{"formula": "BiPd4Ba2As3", "sg": "I4mm, no. 107", "xc": "WC", "density of states within about 0.4 eV of the Fermi level [states/eV per atom]": 0.530}